compound, space group, system, theory, result
BN, F-43m, "C on N's site next to interstitial H, charge 0, Cs symmetry", r2SCAN meta-GGA, length of the defect's H-C bond 1.070 Å; net spin magnetic moment 0 μ_B
3C-SiC, -, "interstitial hydrogen complexed with a carbon-on-silicon antisite defect, 3C polytype, charge +1, C3v symmetry", HSE06 at r2SCAN's lattice, minimum H-C bond distance at the defect in the 90-site cell with one k-point 1.083 Å; average C–C bond length over 3 bonds to the defect C in a 90-site supercell with one k-point 1.532 Å